Simulation summary

[PBEsol] S on Si sites of the (131) twin boundary in the C54 polymorph of TiSi₂, 1.37 solute atoms per nm², axes named a < b < c (remark: not checked against measurements): segregation energy at the most favorable site relative to the corresponding bulk TiSi₂ site, negative if segregating = -0.24 eV